* cleavage of the Si–Ge bond by aqueous F⁻ in the Si(OH)F2-GeH3 cluster model of SiGe, 3 additional explicit water molecules, 1 M etchant, associative mechanism: LC-ωPBE-D3(BJ)/SMD//B3LYP-D4 (remark: this method missed its lab check; the change with temperature is unreliable; ωB97M-V's barriers for Ge and SiGe are far above those from measured etch rates) log10 of the Eyring rate per bond in s⁻¹ (80 °C, 1 mol/L of etchant) 0.7
* the aqueous oxidation of the Ga-P bond of Ga(OH)2(H2O)-PH2 (a cluster model of GaP) by H2O2, 2 further explicit waters, etchant at 1 mol/L, multistep oxidation: PBE0-D3(BJ)/SMD//B3LYP-D4 (remark: this method missed its lab check; the change with temperature is unreliable; the metal has fewer neighbors than in many solids, so may react far more easily than its film; the metal may hold too few waters; ωB97M-V's barriers on metals are below measured ones) log10 of the Eyring rate per bond in s⁻¹ (80 °C, 1 mol/L of etchant) 0.8
* the aqueous cleavage of the Si-Br bond of Si(SiH3)3-Br (a cluster model of silicon after a halogen's etch) by water (helped by HF), 3 further explicit waters, etchant at 1 mol/L, associative path: DLPNO-CCSD(T)/CBS//B3LYP-D4 plus ωB97M-V/SMD solvation (remark: this method missed its lab check; the change with temperature is unreliable; another of the molecules may react from a side branch more easily; rough, as its top isn't a saddle) log10 of the Eyring rate per bond in s⁻¹ (80 °C, 1 mol/L of etchant) 4.5
* the aqueous cleavage of the Si-N bond of Si(OH)3-NHSi(NH2)3 (a cluster model of silicon nitride) by F⁻, 3 further explicit waters, etchant at 1 mol/L, associative path: r²SCAN-D4/SMD//B3LYP-D4 (remark: this method missed its lab check; the change with temperature is unreliable; ωB97M-V's Si-N barriers are far below those from measured etch rates) log10 of the Eyring rate per bond in s⁻¹ (80 °C, 1 mol/L of etchant) 2.3
* reaction of the HF2⁻ anion with Si(OH)3–OSiH3 (model compound for SiO2) that cleaves the Si–O linkage in water, 6 additional explicit water molecules, 1 M etchant, associative mechanism: PBE0-D3(BJ)/SMD//B3LYP-D4 (remark: this method missed its lab check; the change with temperature is unreliable) log10 of the Eyring rate per bond in s⁻¹ (80 °C, 1 mol/L of etchant) 3.1
* H3O⁺-mediated hydrolysis of the Si–O bond of Si(OH)3-OH in water, 1 further explicit water, etchant at 1 mol/L, associative path: r²SCAN-D4/SMD//B3LYP-D4 (remark: this method missed its lab check; the change with temperature is unreliable; with so few waters the barrier may be far off) log10 of the Eyring rate per bond in s⁻¹ (80 °C, 1 mol/L of etchant) 2.8, log10 of the Eyring rate per bond in s⁻¹ (160 °C, 1 mol/L of etchant) 3.3
* the aqueous cleavage of the Si-O bond of Si(OH)3-OB(OH)2 (a cluster model of borosilicate glass) by H2F3⁻, 3 further explicit waters, etchant at 1 mol/L, associative path: ωB97M-V/C-PCM//B3LYP-D4 (remark: this method missed its lab check; the change with temperature is unreliable) log10 of the Eyring rate per bond in s⁻¹ (80 °C, 1 mol/L of etchant) 5.1
* cleavage of the Hf–O bond by aqueous F⁻ in the Hf(OH)3-OHf(OH)3 cluster model of HfO2, explicit solvation by 2 further H2O, 1 mol dm⁻³ etchant, mechanism in which the metal first coordinates the new ligand: ωB97M-V/C-PCM//B3LYP-D4 (remark: this method missed its lab check; the change with temperature is unreliable; the metal has fewer neighbors than in many solids, so may react far more easily than its film; the metal may hold too few waters; ωB97M-V's barriers on metals are below measured ones; forms with a further bridge, which can be much lower, were left out) log10 of the Eyring rate per bond in s⁻¹ (80 °C, 1 mol/L of etchant) 3.2
* the aqueous cleavage of the Si-N bond of Si(OH)3-NH2 (a cluster model of silicon nitride) by OH⁻, 6 further explicit waters, etchant at 1 mol/L, associative path: r²SCAN-D4/SMD//B3LYP-D4 (remark: this method missed its lab check; the change with temperature is unreliable; ωB97M-V's Si-N barriers are far below those from measured etch rates) log10 of the Eyring rate per bond in s⁻¹ (80 °C, 1 mol/L of etchant) 6.0
* reaction of the HF2⁻ anion with Si(NH2)3–NHBH2 (model compound for SiBN) that cleaves the Si–N linkage in water, 3 additional explicit water molecules, 1 M etchant, associative mechanism: r²SCAN-D4/SMD//B3LYP-D4 (remark: this method missed its lab check; the change with temperature is unreliable; probably overstates the barrier, as another protonated group would leave first; ωB97M-V's Si-N barriers are far below those from measured etch rates) log10 of the Eyring rate per bond in s⁻¹ (80 °C, 1 mol/L of etchant) 1.7
* Si–Si oxidation in Si(OH)3–SiH(SiH3)2 (Si cluster model) by CH3COOOH(aq), 3 extra explicit H2O, [etchant] = 1 M, multistep oxidation pathway: LC-ωPBE-D3(BJ)/SMD//B3LYP-D4 (remark: this method missed its lab check; the change with temperature is unreliable) log10 of the Eyring rate per bond in s⁻¹ (80 °C, 1 mol/L of etchant) -1.3
* Si-N bond scission by aqueous H3PO4 in SiF3-NHSi(NH2)3 (a model cluster for Si3N4), 3 additional explicit water molecules, 1 M etchant, associative mechanism: r²SCAN-D4/SMD//B3LYP-D4 (remark: this method missed its lab check; the change with temperature is unreliable; ωB97M-V's Si-N barriers are far below those from measured etch rates) log10 of the Eyring rate per bond in s⁻¹ (80 °C, 1 mol/L of etchant) 8.5, log10 of the Eyring rate per bond in s⁻¹ (160 °C, 1 mol/L of etchant) 9.1
* the aqueous oxidation of the Si-Si bond of SiH(SiH3)2-SiH3 (a cluster model of silicon) by H2O2 with H3O⁺, 3 further explicit waters, etchant at 1 mol/L, its parts already together, one-step oxidation: PBE0-D3(BJ)/SMD//B3LYP-D4 (remark: this method missed its lab check; the change with temperature is unreliable) log10 of the Eyring rate per bond in s⁻¹ (80 °C, 1 mol/L of preassociated etchant) -7.5
* wet etching of the Si-N bond of SiF2-NH in ring cluster SiF2NH(SiH2NH)3 (silicon nitride model) by water, associative reaction in pure water with 3 more waters included explicitly: ωB97M-V/C-PCM//B3LYP-D4 (remark: this method missed its lab check; the change with temperature is unreliable; ωB97M-V's Si-N barriers are far below those from measured etch rates) log10 of the Eyring rate per bond in s⁻¹ (80 °C, in pure water) 4.6, log10 of the Eyring rate per bond in s⁻¹ (160 °C, in pure water) 4.4
* aqueous wet-etch step in which water, with help from H3PO4, breaks the Si-O bond of the low-k OSG model Si(CH3)F2-OSiH3, 3 additional explicit water molecules, 1 M etchant, associative mechanism: LC-ωPBE-D3(BJ)/SMD//B3LYP-D4 (remark: this method missed its lab check; the change with temperature is unreliable) log10 of the Eyring rate per bond in s⁻¹ (80 °C, 1 mol/L of etchant) 2.6, log10 of the Eyring rate per bond in s⁻¹ (160 °C, 1 mol/L of etchant) 2.6
* Si–Si bond rupture on H₂O attack in aqueous medium (silicon represented by the cluster Si(OH)3–SiH2F), associative reaction in pure water with 3 more waters included explicitly: r²SCAN-D4/SMD//B3LYP-D4 (remark: this method missed its lab check; the change with temperature is unreliable) log10 of the Eyring rate per bond in s⁻¹ (80 °C, in pure water) -2.3, log10 of the Eyring rate per bond in s⁻¹ (160 °C, in pure water) -1.3
* the aqueous oxidation of the Ge-Si bond of GeH2F-SiH3 (a cluster model of SiGe) by HO2⁻, 3 further explicit waters, etchant at 1 mol/L, multistep oxidation: LC-ωPBE-D3(BJ)/SMD//B3LYP-D4 (remark: this method missed its lab check; the change with temperature is unreliable; counts from a minimum that may not be reached; ωB97M-V's barriers for Ge and SiGe are far above those from measured etch rates) log10 of the Eyring rate per bond in s⁻¹ (80 °C, 1 mol/L of etchant) 3.0
* aqueous cleavage of the Si-O bond in Si(OH)2F-OH by H2O with help from H3PO4, 3 additional explicit water molecules, 1 M etchant, associative mechanism: PBE0-D3(BJ)/SMD//B3LYP-D4 (remark: this method missed its lab check; the change with temperature is unreliable) log10 of the Eyring rate per bond in s⁻¹ (80 °C, 1 mol/L of etchant) 3.4, log10 of the Eyring rate per bond in s⁻¹ (160 °C, 1 mol/L of etchant) 3.0
* H3PO4-induced splitting of Ti(OH)3-OTi(OH)3 (TiO2 model cluster) at its Ti–O bond under aqueous conditions, 1 further explicit water, [etchant] = 1 M, path with the metal binding the incoming group first: PBE0-D3(BJ)/SMD//B3LYP-D4 (remark: this method missed its lab check; the change with temperature is unreliable; rough, as its top isn't a saddle; B3LYP-D4 and ωB97M-V disagree, so the saddle may be misplaced; the metal has fewer neighbors than in many solids, so may react far more easily than its film; the metal may hold too few waters; ωB97M-V's barriers on metals are below measured ones; forms with a further bridge, which can be much lower, were left out) log10 of the Eyring rate per bond in s⁻¹ (80 °C, 1 mol/L of etchant) 5.5, log10 of the Eyring rate per bond in s⁻¹ (160 °C, 1 mol/L of etchant) 6.7
* the aqueous cleavage of the Si-O bond of Si(CH3)(OH)2-OSiH3 (a cluster model of a low-k organosilicate) by water (helped by acetic acid), 3 further explicit waters, etchant at 1 mol/L, associative path: r²SCAN-D4/SMD//B3LYP-D4 (remark: this method missed its lab check; the change with temperature is unreliable) log10 of the Eyring rate per bond in s⁻¹ (80 °C, 1 mol/L of etchant) -0.6
* aqueous H2PO4⁻ scission of the Si-O bond of Si(OH)2-O within the cyclic cluster Si(OH)2O(SiH2O)4, a SiO2 model, 3 additional explicit water molecules, 1 M etchant, associative mechanism: ωB97M-V/C-PCM//B3LYP-D4 (remark: this method missed its lab check; the change with temperature is unreliable) log10 of the Eyring rate per bond in s⁻¹ (80 °C, 1 mol/L of etchant) 4.1, log10 of the Eyring rate per bond in s⁻¹ (160 °C, 1 mol/L of etchant) 3.7
* the aqueous cleavage of the Zr-O bond of Zr(OH)F2-OZr(OH)3 (a cluster model of ZrO2) by OH⁻, 3 further explicit waters, etchant at 1 mol/L, hydrolysis: r²SCAN-D4/SMD//B3LYP-D4 (remark: this method missed its lab check; the change with temperature is unreliable; the metal has fewer neighbors than in many solids, so may react far more easily than its film; the metal may hold too few waters; ωB97M-V's barriers on metals are below measured ones; forms with a further bridge, which can be much lower, were left out) log10 of the Eyring rate per bond in s⁻¹ (80 °C, 1 mol/L of etchant) 4.6
* aqueous oxalic acid attack breaking the Hf-O bond of Hf(OH)3-OHf(OH)3 (HfO2 cluster model), explicit solvation by 3 further H2O, 1 mol dm⁻³ etchant, mechanism in which the metal first coordinates the new ligand: LC-ωPBE-D3(BJ)/SMD//B3LYP-D4 (remark: this method missed its lab check; the change with temperature is unreliable; the metal has fewer neighbors than in many solids, so may react far more easily than its film; the metal may hold too few waters; ωB97M-V's barriers on metals are below measured ones; forms with a further bridge, which can be much lower, were left out) log10 of the Eyring rate per bond in s⁻¹ (80 °C, 1 mol/L of etchant) 4.7
* aqueous oxidation of the Si-Si bond of SiH(OH)-SiH2 in the ring SiH(OH)(SiH2)5 (a cluster model of amorphous silicon) by H2O2, 3 extra explicit H2O, [etchant] = 1 M, multistep oxidation pathway: PBE0-D3(BJ)/SMD//B3LYP-D4 (remark: this method missed its lab check; the change with temperature is unreliable) log10 of the Eyring rate per bond in s⁻¹ (80 °C, 1 mol/L of etchant) -1.4
* attack of OH⁻ in water that breaks the Si-Si bond (SiH2-SiH2) of cyclic SiH2(SiH2)4 (an a-Si cluster model), 3 additional explicit water molecules, 1 M etchant, associative mechanism: DLPNO-CCSD(T)/CBS//B3LYP-D4 plus ωB97M-V/SMD solvation (remark: this method missed its lab check; the change with temperature is unreliable) log10 of the Eyring rate per bond in s⁻¹ (80 °C, 1 mol/L of etchant) 2.8
* aqueous cleavage of the Si-H bond of Si(OSiH3)(SiH3)2-H (a cluster model of silicon's native oxide) by F⁻ with NH4⁺, reactants plus 3 explicit H2O, preformed etchant complex conc. 1 M, associative mechanism: LC-ωPBE-D3(BJ)/SMD//B3LYP-D4 (remark: this method missed its lab check; the change with temperature is unreliable) log10 of the Eyring rate per bond in s⁻¹ (80 °C, 1 mol/L of preassociated etchant) -0.3
* aqueous cleavage of the Si-N bond of Si(SiH3)3-NHSiH3 (a cluster model of silicon-rich nitride) by water, associative reaction in pure water with 3 more waters included explicitly: r²SCAN-D4/SMD//B3LYP-D4 (remark: this method missed its lab check; the change with temperature is unreliable; ωB97M-V's Si-N barriers are far below those from measured etch rates) log10 of the Eyring rate per bond in s⁻¹ (80 °C, in pure water) -2.0, log10 of the Eyring rate per bond in s⁻¹ (160 °C, in pure water) -0.9
* H3O⁺-accompanied HF cleavage of the Si-N bond of Si(NH2)2-NH in the Si(NH2)2NH(SiH2NH)3 ring (aq, silicon nitride cluster), reactants plus 3 explicit H2O, preformed etchant complex conc. 1 M, associative mechanism: LC-ωPBE-D3(BJ)/SMD//B3LYP-D4 (remark: this method missed its lab check; the change with temperature is unreliable; another path, with a much lower barrier, may be taken instead; ωB97M-V's Si-N barriers are far below those from measured etch rates) log10 of the Eyring rate per bond in s⁻¹ (80 °C, 1 mol/L of preassociated etchant) 5.3
* aqueous reaction Si(NH2)2(OH)-NH2 + H3PO4 + H3O⁺ (Si–N cleavage, silicon nitride cluster model), reactants plus 3 explicit H2O, preformed etchant complex conc. 1 M, associative mechanism: r²SCAN-D4/SMD//B3LYP-D4 (remark: this method missed its lab check; the change with temperature is unreliable; ωB97M-V's Si-N barriers are far below those from measured etch rates) log10 of the Eyring rate per bond in s⁻¹ (80 °C, 1 mol/L of preassociated etchant) 6.8, log10 of the Eyring rate per bond in s⁻¹ (160 °C, 1 mol/L of preassociated etchant) 8.2
* HCl-induced Ti–O bond scission in Ti(OSiH3)2(OH)-OSiH3 (a cluster representing titanium silicate) in water, 3 extra explicit H2O, [preassociated etchant] = 1 M, via initial coordination of the entering group to the metal: r²SCAN-D4/SMD//B3LYP-D4 (remark: this method missed its lab check; the change with temperature is unreliable; the metal has fewer neighbors than in many solids, so may react far more easily than its film; the metal may hold too few waters; ωB97M-V's barriers on metals are below measured ones; forms with a further bridge, which can be much lower, were left out) log10 of the Eyring rate per bond in s⁻¹ (80 °C, 1 mol/L of preassociated etchant) 4.9
* H3O⁺-assisted acid hydrolysis of the Ge-Ge σ bond in GeH(GeH3)2-GeH3 in water (cluster model of germanium), dissociative reaction path, 1 M etchant, 3 added explicit waters: r²SCAN-D4/SMD//B3LYP-D4 (remark: this method missed its lab check; the change with temperature is unreliable; ωB97M-V's barriers for Ge and SiGe are far above those from measured etch rates) log10 of the Eyring rate per bond in s⁻¹ (80 °C, 1 mol/L of etchant) -15.5, log10 of the Eyring rate per bond in s⁻¹ (160 °C, 1 mol/L of etchant) -11.9
* aqueous-phase B–O bond scission by H2O in the B(OH)2–OSi(OH)3 cluster model of borosilicate glass, 1 M etchant, no further explicit water, direct path not via an adduct: r²SCAN-D4/SMD//B3LYP-D4 (remark: this method missed its lab check; the change with temperature is unreliable) log10 of the Eyring rate per bond in s⁻¹ (80 °C, in pure water) -7.8, log10 of the Eyring rate per bond in s⁻¹ (160 °C, in pure water) -4.9